scandium zirconium indium nitride Sc2ZrInN (space group P4/mmm) / DFT (r2SCAN) / number of 3d electrons per scandium atom in filled states 1.8 / DOS-weighted average of E − EF over occupied Sc 3d states -2.33 eV / number of 4d electrons per zirconium atom in filled states 2.9 / DOS-weighted average of E − EF over occupied Zr 4d states -2.41 eV / number of 5s electrons per indium atom in filled states 1.2 / DOS-weighted average of E − EF over occupied In 5s states -6.56 eV